Simulation summary

Within PET-OMat-S+D3(BJ) (machine-learned potential), P4SO6 (P2_1/c, no. 14) (P = 3 GPa) (remark: without LO-TO splitting) is found to have an ω_max(Γ) of 921 1/cm.
InGeTe2 (P4/mmm, no. 123) was studied in SevenNet-0 (machine-learned potential) (remark: without LO-TO splitting), where its ω_max(Γ) equals 95 1/cm.
Within rVV10, C17H22B10 (P-1, no. 2) (P = 0.5 GPa) (remark: without LO-TO splitting) is found to have an ω_max(Γ) of 3148 1/cm.
AlInSi2Te6 (P312) was studied in PBEsol+D3 (remark: without LO-TO splitting), where its ω_max(Γ) equals 497 1/cm.
Within PBEsol, Ba4Al6O12Se (I-43m, no. 217) (remark: without LO-TO splitting) is found to have an ω_max(Γ) of 932 1/cm.
Within LDA, the barium magnesium fluoride BaMgF2 (R-3m, no. 166) (remark: without LO-TO splitting) is found to have an ω_max(Γ) of 381 1/cm.
Within PET-OMat-S (machine-learned potential), Ga2BP2As (I-4m2, no. 119) (remark: without LO-TO splitting) is found to have an ω_max(Γ) of 622 1/cm.
HfCo5 (Cmmm) was studied in PBEsol (remark: without LO-TO splitting), where its ω_max(Γ) equals 290 1/cm.
Within HSE06, RbTlLi2Cd2Te4 (C222, no. 21) (remark: without LO-TO splitting) is found to have an ω_max(Γ) of 300 1/cm.
the yttrium gallium indium nitride Y4GaInN6 (C2/m, no. 12) was studied in PET-OMat-S (machine-learned potential) (remark: without LO-TO splitting), where its ω_max(Γ) equals 565 1/cm.
Within PET-OMat-S (machine-learned potential), the indium gallium aluminum nitride In2Ga3Al2N7 (R3m, no. 160) (remark: without LO-TO splitting) is found to have an ω_max(Γ) of 748 1/cm.
Within PET-MAD-S 1.6 (machine-learned potential), the barium tungsten aluminum oxide Ba2WAlO6 (Fm-3m, no. 225) (remark: without LO-TO splitting) is found to have an ω_max(Γ) of 794 1/cm.
Within LDA, intermetallic Zr2ZnAl (P4/mmm, no. 123) (remark: without LO-TO splitting) is found to have an ω_max(Γ) of 305 1/cm.
Within PBEsol, intermetallic BaCaBi (P4/nmm, no. 129) (remark: without LO-TO splitting) is found to have an ω_max(Γ) of 193 1/cm.
Within PBEsol, GaScB2N4 (I-4m2, no. 119) (remark: without LO-TO splitting) is found to have an ω_max(Γ) of 1571 1/cm.
Within LDA, intermetallic PuGa2 (P6/mmm, no. 191) (remark: doubtful: it relaxed to a cell whose proportions differ from the given one's by over 8%; without LO-TO splitting) is found to have an ω_max(Γ) of 201 1/cm.
intermetallic K2CdSn (Cmcm, no. 63) was studied in PBEsol (remark: without LO-TO splitting), where its ω_max(Γ) equals 189 1/cm.
Within PBEsol, Au3TeSe3Br (R3m, no. 160) (remark: doubtful: it relaxed to a cell whose proportions differ from the given one's by over 8%; without LO-TO splitting) is found to have an ω_max(Γ) of 213 1/cm.
the nickel palladium telluride Ni3PdTe8 (C2/m, no. 12) was studied in MACE-MPA-0 (machine-learned potential) (remark: without LO-TO splitting), where its ω_max(Γ) equals 190 1/cm.
Al2GaP2As (I4mm, no. 107) was studied in MACE-MPA-0 (machine-learned potential) (remark: without LO-TO splitting), where its ω_max(Γ) equals 270 1/cm.
Within PBEsol, B2Al3As4Sb (Imm2) (remark: without LO-TO splitting) is found to have an ω_max(Γ) of 562 1/cm.
Within PET-MAD-S 1.6 (machine-learned potential), intermetallic La2Rh3Zn (R-3m, no. 166) (remark: without LO-TO splitting) is found to have an ω_max(Γ) of 255 1/cm.
Within B1WC, BeTiIrAl (F-43m) (remark: without LO-TO splitting) is found to have an ω_max(Γ) of 411 1/cm.
Within rVV10, C6H4Br2O2Se (Pc, no. 7) (P = 1.5 GPa) (remark: without LO-TO splitting) is found to have an ω_max(Γ) of 3073 1/cm.
intermetallic PdAgGa2 (P4/mmm, no. 123) was studied in PBEsol (remark: without LO-TO splitting), where its ω_max(Γ) equals 181 1/cm.
Within SevenNet-l3i5 (machine-learned potential), Ru4Co5 (I4/mmm) (remark: doubtful: it relaxed to a cell whose proportions differ from the given one's by over 8%; without LO-TO splitting) is found to have an ω_max(Γ) of 292 1/cm.
the scandium vanadium iron carbide ScVFe2C (P4/mmm, no. 123) was studied in LDA (remark: without LO-TO splitting), where its ω_max(Γ) equals 740 1/cm.
Within PBEsol, intermetallic NbWMoCo5 (Amm2, no. 38) (remark: without LO-TO splitting) is found to have an ω_max(Γ) of 281 1/cm.
ZrTi3Pd4In2Sb2 (C2, no. 5) was studied in PET-OMat-S (machine-learned potential) (remark: without LO-TO splitting), where its ω_max(Γ) equals 231 1/cm.
Pb2As2S3Po2 (P-3m1, no. 164) was studied in r2SCAN+rVV10 (remark: without LO-TO splitting), where its ω_max(Γ) equals 246 1/cm.
YScIn2N4 (R3m) was studied in MACE-MPA-0 (machine-learned potential) (remark: without LO-TO splitting), where its ω_max(Γ) equals 542 1/cm.
CoNi3GeSi3 (R3) was studied in PBEsol (remark: without LO-TO splitting), where its ω_max(Γ) equals 384 1/cm.